With r2SCAN+rVV10, we obtain for a monolayer of WSe$_2$ atop a polar In$_2$S$_3$ monolayer isostructural with α-In$_2$Se$_3$ (2×2 on √3×√3 cells, rotated by 30°, the polar layer strained to fit, the polar layer's dipole away from WSe2, which lies on its sixfold side) (remark: not checked against measurements; rough, as the gap is nearly or fully closed) a WSe$_2$ VBM vs. vacuum below the polar layer of -3.952 eV, a CBM of WSe$_2$ relative to the CBM of the polar layer of 1.677 eV and a conduction band edge E$_c$ of WSe$_2$ with respect to the vacuum level beneath the polar layer of -2.257 eV.